Calculated properties

According to N12, a niobium-for-tantalum substitution (site 2 of 2) in SrTa2V2O11 (Cm, No. 8) (1 of 4 replaced) (remark: doubtful: it includes the strain energy of another functional's geometry) has a substitution energy of 0.7 eV.
At the HSE06 level, a gallium-for-magnesium substitution (site 4 of 4) in Mg2SeTe (Cm, No. 8) (1 of 16 replaced) shows a computed widest gap near the Fermi level of 1.560 eV, a computed gap between filled and empty levels of 0.487 eV, a net spin moment of the cell of 1 μB and a largest spin moment on one atom of 0.262 μB.
According to r²SCAN+rVV10, ZrWO4 (I41/amd, No. 141) has a density of states within about 0.4 eV of the Fermi level of 0.652 states/eV per atom.
At the SevenNet-0 (machine-learned potential) level, a copper-for-palladium substitution in Sc2Pd2Ge (C2/c, No. 15) (1 of 12 replaced) shows a substitution energy of 1.0 eV.
At the mBEEF level, the (010) surface of Ba2HgO2Br2 (C2/m) (8.5 Å film) shows an electron affinity of 2.0 eV.
According to r2SCAN, a neutral gallium vacancy (12-fold site) in AgGa4Al3 (P-1, No. 2) (32-atom supercell) has a density of states within about 0.4 eV of the Fermi level of 0.379 states/eV per atom.
According to HSE06, MgCd3Zn2Te5S (Cm, No. 8) has a computed band gap of 1.4 eV.
According to HSE06, Ba2Au3Zn4Ge (P-4m2, No. 115) has a density of states within about 0.4 eV of the Fermi level of 0.370 states/eV per atom.
At the PET-OMAD-S (machine-learned potential) level, Sc2N (P63mc, No. 186) shows a volume of 16 Å³/atom.
At the OFR2 level, a (10-11) film of Cr8Ru5 (about 8 Å thick, with Ta for the outermost Cr) shows a work function of 4.2 eV.
At the PBEsol level, a gallium-for-aluminum substitution in purple plague (AuAl2) (1 of 16 replaced) shows a density of states within about 0.4 eV of the Fermi level of 0.290 states/eV per atom.
According to r2SCAN, a scandium-for-cadmium substitution in zincblende CdS (1 of 16 replaced) (remark: doubtful) has a substitution energy of -1.7 eV.
At the HSE06 level, MgLa2N2(101) (I4/mmm, No. 139) (10.8 Å thick layer) (remark: doubtful: it includes the strain energy of another functional's geometry) shows a surface energy of 1.1 J/m2.
At the r2SCAN level, a hafnium-for-zirconium substitution in ZrTi2N3 (P-3m1, No. 164) (1 of 8 replaced) shows a substitution energy of 0.0 eV.
At the r2SCAN level, Ni6AuAg3InSn (P3m1) shows a density of states within about 0.4 eV of the Fermi level of 0.956 states/eV per atom, a shear modulus (Hill average) of 42.84 GPa, a Young's modulus (Hill average) of 115.1 GPa, an elastic constant C11 of 186.7 GPa, an elastic constant C12 of 95.98 GPa and an elastic constant C13 of 82.14 GPa.
At the r²SCAN+SOC level, a neutral bismuth antisite on the gold site in PdAuBi6 (R-3, No. 148) (32-atom supercell, elemental reference states) (remark: doubtful: it includes the strain energy of another functional's geometry) shows a defect formation energy of 0.5 eV.